DFT results

At the DFT-r2SCAN level, 1H-AlCaSi shows a density of 2.37 g/cm³, an energy relative to competing phases of -3 meV per atom, an E_coh per atom of 3.90 eV per atom and a Fermi-level density of states of 0.32 per eV per atom.
According to DFT-r2SCAN, Pt2Ba2H (Immm, orthorhombic) has a density of 7.95 g/cm³, an energy relative to competing phases of 156 meV per atom, an E_coh per atom of 4.22 eV per atom and a Fermi-level density of states of 0.41 per eV per atom.
At the PBEsol level, AlN: AlN with 3 H added, in charge state +1, structure d13520 shows an energy change from the start of -1.21 eV.
At the DFT-r2SCAN level, emplectite (CuBiS2) shows a formation energy of -0.4 eV per atom. Experiment gives CuBiS2 (Pnma) a formation enthalpy of -138.2 kJ/mol (298 K, EMF).
At the DFT-PBEsol level, ZrRuSi (Pnma) shows a formation energy of -1.0 eV per atom.
At the DFT-PBE level, the (001) surface of Pt2Be (I4/mmm) shows a vacuum work function of 5.4 eV.
According to DFT-PBEsol, the Au/2-layer BeTe/InP(110) stack has a work per unit area to separate the interface into two free surfaces of 1.32 J m-2.
At the DFT-r2SCAN level, Zn4B6O13 (I-43m, cubic) shows a density of 4.27 g/cm³, an energy relative to competing phases of -51 meV per atom and an E_coh per atom of 5.78 eV per atom.
According to r2SCAN+D4, GaAl3Sb4 (P-43m) has a density of 4.56 g/cm³ and an energy relative to competing phases of 3 meV per atom.
According to DFT-r2SCAN, Ba2YO3F (P4/nmm) has a density of 5.49 g/cm³, an energy relative to competing phases of 7 meV per atom and an E_coh per atom of 5.98 eV per atom.
According to r2SCAN, against HSE06's band edges, a Tl-on-Pb substitution in PdPb2F6 (C2/m, monoclinic) has a donor level below the CBM of 2.46 eV, a dopant acceptor ionisation energy (Ea − Ev) of 1.22 eV and an ionization energy of the deepest defect level, measured from the nearer band edge of 1.22 eV.
At the r2SCAN+rVV10 level, the (11-20) surface of ScBa3Te2Se3 (P6_3/mcm, hexagonal) shows a surface formation energy of 0.6 J m-2.
According to golden rule with model ε(q) on k·p from HSE with spin-orbit coupling, exact exchange interpolated by composition, InAs (ε = +1.2%) has a log10 of the direct hole Auger coefficient Cp of -26.75 cm⁶/s.
According to r2SCAN+rVV10, WSiAs (C2/m, monoclinic) has a formation energy of -0.1 eV per atom.
At the PBE level, Cu Σ5(210) GB + B + Nb shows a work per unit area to separate the interface into two free surfaces of 3.09 J m-2, an embrittlement energy of -0.718 eV per solute and a grain boundary expansion of 0.945 angstrom.
At the DFT-r2SCAN level, SrMg3SnSbF (P4/nmm) shows a density of 4.07 g/cm³, an energy relative to competing phases of 30 meV per atom and an E_coh per atom of 3.27 eV per atom.
According to PBEsol with the dimer method, Tl knocked out of AlAs at −2% strain has a recombination barrier of 0.116 eV.
At the DFT-r2SCAN level, Ni10USi2 (P4/nmm, tetragonal) shows a V/N of 12 Å³ per atom.
According to r2SCAN+rVV10, Li3BiS4 (P63/mmc) has a formation energy of -1.0 eV per atom.
According to DFT-r2SCAN, B2 IrZr has a formation energy of -0.8 eV per atom.
At the DFT-PBE level, the (110) surface of CsCl-type IrY shows a surface formation energy of 1.4 J m-2.
At the r2SCAN+rVV10 level, InCsI2 (R-3m, rhombohedral) shows a V/N of 48 Å³ per atom.
At the r2SCAN solubilities by mass action, with pair-diffusion equations level, 30 nm of Ge with 1.03×10²⁰ cm⁻³ Ga on 1×10¹⁷ cm⁻³ P, after 395 s at 633 °C shows an active doping level at the surface of 10.3 10¹⁹ cm⁻³.
According to r2SCAN+rVV10, the (100) surface of BaAl2ThN4 (P21) has a surface formation energy of 1.1 J m-2.